* thallium iron sulfide TlFeS2 (C2/m, No. 12), (100) facet, 10.1 Å thin film: HSE06 (remark: not the ground state; doubtful: it includes the strain energy of another functional's geometry) surface energy 0.1 J/m2
* platinum germanide Pt8Ge (I4/mmm, No. 139), (001) facet, 4.0 Å thin film: MACE-MPA-0 (machine-learned potential) surface energy 1.7 J/m2
* palladium nickel germanide Pd2NiGe4 (R-3m, No. 166), (11-20) facet, 5.8 Å thin film: PBEsol surface energy 1.1 J/m2
* Ba-Y-Ag compound BaYAg2 (P4/mmm, No. 123), (110) facet, 10.6 Å thin film: r2SCAN surface energy 0.7 J/m2
* Nb4InC2P (P-6m2), (11-20) surface, 6.4 Å film: PBEsol surface energy 2.6 J/m2
* (100) ordered AgIn0.5Ga0.5SeTe surface (C2, No. 5), 6.2 Å thin film: r2SCAN (remark: doubtful: the cells may differ in a second way, such as a distortion that only some of them made, so their differences needn't come from the stated change) surface energy 0.5 J/m2
* (110) ordered Mg0.8Zn0.2Rh surface (P4/mmm, No. 123), 6.5 Å thin film: r2SCAN+SOC (remark: doubtful: it includes the strain energy of another functional's geometry) surface energy 1.8 J/m2
* Hf2CSn (R3m), (11-20) surface, 4.9 Å film: r2SCAN surface energy 2.1 J/m2
* HgSbTeI (Cm), (010) surface, 4.2 Å film: rVV10 (remark: doubtful: it includes the strain energy of another functional's geometry) surface energy 0.3 J/m2
* calcium hafnium lead oxide Ca2HfPbO6 (P2_1/c, No. 14), (010) facet, 8.7 Å thin film: r2SCAN surface energy 1.3 J/m2
* Mg-Pt-In compound MgPtIn (I4mm, No. 107), (100) facet, 12.1 Å thin film: PBEsol surface energy 1.3 J/m2
* (10-10) Zn6S5Se surface (P31m, No. 157), 11.4 Å thin film: GAM (remark: doubtful: it includes the strain energy of another functional's geometry) surface energy 0.4 J/m2